germanium telluride [F4̄3m] by LDA -> energy relative to the rock-salt phase 364.4 meV per atom
rock-salt silver chloride, initial space group P21/m by PBEsol -> energy relative to the rock-salt phase 0.02 meV per atom
germanium selenide [P6₃mc] by LDA (remark: doubtful: it includes the strain energy of another functional's geometry) -> energy relative to the rock-salt phase 198.1 meV per atom
WC-type niobium nitride by rSCAN (remark: doubtful: it includes the strain energy of another functional's geometry) -> energy relative to the rock-salt phase -221.7 meV per atom